Pt5Pd (space group P4/mmm), Cd substituting for Pd, 1 in 4 by DFT (r2SCAN) → mean density of states in a window of roughly ±0.4 eV centred on EF 1.395 states/eV per atom
TaWCr2 (space group P4/mmm), neutral Cr vacancy, 32-atom cell by r2SCAN+rVV10 → mean density of states in a window of roughly ±0.4 eV centred on EF 0.690 states/eV per atom